| formula | space group | system | functional | remark | result |
|---|---|---|---|---|---|
| SiO₂(101) (α-cristobalite, 4.9 single silanols/nm²) | - | band of the Hf-N stretch of N bonded to two C and Hf (mixed with the rock of CH3 bonded to N; symmetric N-C stretch of CH3 bonded to N; 2 modes per cell) at the reacting site after the step Zr-O-H* + Hf(NMe2)4 → Zr-O-Hf(NMe2)3* + HNMe2 (earlier: ZrCl4 binds at O-H and loses Cl as HCl, then H2O replaces the grafted group's Cl with OH, releasing HCl (three times)), 1.6 nm² surface cell | r2SCAN+rVV10 | such values missed their lab check in r2SCAN+rVV10; the product may have lower forms | intensity-weighted band center in the harmonic approximation 541 cm⁻¹; harmonic vibrational frequency upon H-to-D isotopic substitution 478 cm⁻¹ |
| hydroxylated m-HfO₂(001) with 7.6 bridging OH/nm² | - | band of the antisymmetric Hf-O stretch of O bonded to three Hf (the 2nd highest in wavenumber of 3 such; one mode per cell) at the reacting site after the step O-H* + O-HfCl3* → (O)2HfCl2* + HCl (earlier: HfCl4 binds at O-H and loses Cl as HCl; one surface proton had also moved), 1.1 nm² surface cell | rev-vdW-DF2 | such values missed their lab check in r2SCAN+rVV10; the product may have lower forms | harm. freq. 627 cm⁻¹ |
| TeZn | - | V_Zn-Cl_Te, charge -1, C3v symmetry, local vibrational mode: the only one, mostly of atoms other than the defect's Cl, in a phonon gap | DFT (r2SCAN) | its lab check passed, but had no case like this | harm. freq. 149 cm⁻¹; ω_harm (64-site cell, 1 k-point) 150 cm⁻¹; harmonic wavenumber with ³⁷Cl in place of ³⁵Cl at the defect's Cl 149 cm⁻¹ |
| hydroxylated α-Al2O3(0001), with 15.3 bridging OH per nm² | - | band of the O-H stretch of hydrogen-bonded OH bonded to two Al (the lower in wavenumber of 2 such; one mode per cell) at the reacting site after the step O-H* + (O)2MoF4* → (O)3MoF3* + HF (earlier: MoF6 binds at O-H and loses F as HF, then the grafted group loses F as HF to another O-H), 1.4 nm² cell | DFT (PBEsol) | such values missed their lab check in r2SCAN+rVV10; the product may have lower forms | harm. freq. 3331 cm⁻¹ |
| monoclinic O₂Zr | - | La_Zr-C_O, charge -1, at a 4-fold site of O, C1 symmetry, local vibrational mode: the only one, an asymmetric Zr-C-Zr stretch | DFT (r2SCAN) | its lab check passed, but had no case like this | harm. freq. 865 cm⁻¹; harmonic LVM frequency (defect carbon as ¹³C instead of ¹²C) 838 cm⁻¹ |
| bare (111)-oriented Ir | - | band of the Ir-C stretch of CH2 bonded to C and Ir (one mode per cell) at the reacting site before the step Et* + H* → C2H6 (earlier: C2H6 dissociates at a bond to H), 1.0 nm² surface cell | rev-vdW-DF2 | such values missed their lab check in r2SCAN+rVV10 | harm. freq. 462 cm⁻¹ |
| diamond (C) | - | Cᵢ-Sn_C, charge -1, Cs symmetry, local vibrational mode: the highest of 5 found about its light atoms, mainly a stretch of C-C | PBEsol at r2SCAN's lattice | the defect has a further local mode, which wasn't calculated | harm. freq. 1832 cm⁻¹ |
| bare (0001)-oriented Ru | - | band of the rock of CH2 bonded to C and three Ru (2 modes per cell) at the reacting site after the step ZnEt* → Zn* + Et* (earlier: ZnEt2 dissociates at its bond to Et), 1.0 nm² surface cell | r2SCAN+rVV10 | such values missed their lab check in r2SCAN+rVV10; the product may have lower forms | intensity-weighted band center in the harmonic approximation 615 cm⁻¹; harmonic vibrational frequency upon H-to-D isotopic substitution 462 cm⁻¹ |
| β-Si₃N₄(0001) functionalized with NH₂ at 6.0/nm² and NH at 6.0/nm² | - | band of the antisymmetric Ru-C stretch of C bonded to O and Ru (mixed with the skeletal bend at C bonded to three C and Ru; one mode per cell) at the reacting site after the step Ru(dmbd)(CO)3 → Ru(dmbd)(CO)2* + CO (dmbd = 2,3-dimethylbutadiene), 1.5 nm² surface cell | r2SCAN+rVV10 | such values missed their lab check in r2SCAN+rVV10; the product may have lower forms; less sure, as it couples to atoms that were held | harm. freq. 481 cm⁻¹ |
| bare Rh(111) | - | band of the C-C stretch of CH bonded to two C and Co (mixed with the bend of CH bonded to two C and Co; the higher in wavenumber of 2 such; 2 modes per cell) at the reacting site after the step CoCp(CO)2 → Co(C5H5)(CO)* + CO*, 1.0 nm² cell | r2SCAN+rVV10 | such values missed their lab check in r2SCAN+rVV10; the product may have lower forms | intensity-weighted band center in the harmonic approximation 1367 cm⁻¹; harmonic vibrational frequency upon H-to-D isotopic substitution 1334 cm⁻¹ |
| hafnon (HfO₄Si) | - | V_O-Al_Si, charge +1, Cs symmetry, local vibrational mode: the 2nd highest of 2, mostly of atoms other than the defect's Al, in a phonon gap | DFT (r2SCAN) | its lab check passed, but had no case like this | harm. freq. 850 cm⁻¹ |
| amorphous InGaZnO₄ with 6.9 OH/nm² | - | band of the bend of OH bonded to Ga and In (the higher in wavenumber of 2 such; one mode per cell) at the reacting site before the step O-ZrCl3* + H2O → O-ZrCl2(OH)* + HCl (earlier: ZrCl4 binds at O-H and loses Cl as HCl), 1.2 nm² surface cell | r2SCAN+rVV10 | such values missed their lab check in r2SCAN+rVV10; one small patch, and a learned potential made the glass; other bonds also changed, which the equation doesn't show | harm. freq. 1084 cm⁻¹; harmonic vibrational frequency upon H-to-D isotopic substitution 797 cm⁻¹ |
| GaP | - | Te_P-Si_Ga, charge 0, C3v symmetry, local vibrational mode: the highest of 3, 2-fold degenerate | DFT (r2SCAN) | - | harm. freq. 462 cm⁻¹; ω_harm (64-site cell, 1 k-point) 456 cm⁻¹; harmonic frequency with the defect's ²⁸Si replaced by ³⁰Si 455 cm⁻¹ |
| bare (110)-oriented Mo | - | band of the skeletal bend at CH bonded to two C and three Mo (the 2nd highest in wavenumber of 5 such; 2 modes per cell) at the reacting site after the step Pt(MeCp)Me3 → Pt(MeCp)Me2* + Me*, 1.1 nm² surface cell | rev-vdW-DF2 | such values missed their lab check in r2SCAN+rVV10; other bonds also changed, which the equation doesn't show; the product may have lower forms | intensity-weighted band center in the harmonic approximation 545 cm⁻¹ |
| h-BN | - | C_B-Be_B, at the measured lattice, charge 0, Cs symmetry, local vibrational mode: the only one | RPBE | may lie within the host's longitudinal optical band | harm. freq. 1556 cm⁻¹ |
| 2H-Se₂W | - | V_W-P_Se, 2H polytype, at the measured lattice, charge -1, Cs symmetry, local vibrational mode: the highest of 2 | DFT (r2SCAN) | the ground state's spin is unsure | harm. freq. 401 cm⁻¹ |
| fluorinated wurtzite ZnO(10-10), with 11.9 F per nm² | - | band of the symmetric Zn-F stretch of F bonded to two Zn (4 modes per cell), 1.3 nm² surface cell | DFT (PBEsol) | such values missed their lab check in r2SCAN+rVV10 | intensity-weighted band center in the harmonic approximation 428 cm⁻¹ |
| clean Si(100)-p(2×2) with buckled dimers | - | band of the Hf-N stretch of N bonded to two C and Hf (mixed with the symmetric Hf-C stretch of CH bonded to two C and Hf; the lower in wavenumber of 2 such; one mode per cell) at the reacting site after the step HfCp(NMe2)3 → Hf(C5H5)(NMe2)2* + NMe2*, 1.2 nm² surface cell | rev-vdW-DF2 | the product may have lower forms | harm. freq. 296 cm⁻¹ |
| bare Cu(100) | - | band of the C-H stretch of CH3 bonded to N (2 modes per cell) at the reacting site after the step SiMe3(NMe2) → SiMe3* + NMe2*, 1.0 nm² cell | r2SCAN+rVV10 | such values missed their lab check in r2SCAN+rVV10; the product may have lower forms | intensity-weighted band center in the harmonic approximation 2967 cm⁻¹; anharmonic frequency (Morse estimate) 2815 cm⁻¹; harmonic vibrational frequency upon H-to-D isotopic substitution 2190 cm⁻¹ |
| 2H-S₂W | P6₃/mmc | C_S defect, 2H polytype, at the measured lattice, charge -2, C3v symmetry, local vibrational mode: the highest of 3, 2-fold degenerate | RPBE | - | harm. freq. 632 cm⁻¹ |
| otherwise clean Si0.25Ge0.75(001)-2×1 | - | band of the Si-H stretch of SiH bonded to two Ge and Si (2 modes per cell) at the reacting site before the step H* + H* → H2(g) (at the two atoms of one dimer (Si-H and Si-H)), 2.5 nm² surface cell | rev-vdW-DF2 | - | intensity-weighted band center in the harmonic approximation 2079 cm⁻¹ |
| bare (110)-oriented W | - | band of the W-C stretch of CH bonded to two C and W (mixed with the skeletal bend at CH bonded to two C and W; skeletal bend at C bonded to two C, N and two W; the higher in wavenumber of 2 such; one mode per cell) at the reacting site after the step aniline → NHPh* + H* (aniline dissociates at a bond to H), 1.1 nm² surface cell | r2SCAN+rVV10 | such values missed their lab check in r2SCAN+rVV10; the product may have lower forms | harm. freq. 543 cm⁻¹ |
| CuAu-I ordered As₂GaIn | - | Sn_In-C_As, In and Ga in alternate (001) planes (the real alloy is mostly random), charge 0, Cs symmetry, local vibrational mode: the 3rd highest of 3, mainly a stretch of In-C | HSE06 at r2SCAN's lattice | - | ω_harm (64-site cell, 1 k-point) 497 cm⁻¹ |
| MgO(111) hydroxylated to 13.1 bridging OH per nm² | - | band of the antisymmetric Mg-O stretch of O bonded to Hf and three Mg (one mode per cell) at the reacting site after the step O-H* + Hf(NMe2)4 → O-Hf(NMe2)3* + HNMe2, 0.9 nm² surface cell | r2SCAN+rVV10 | such values missed their lab check in r2SCAN+rVV10; the product may have lower forms; less sure, as it couples to atoms that were held | harm. freq. 503 cm⁻¹ |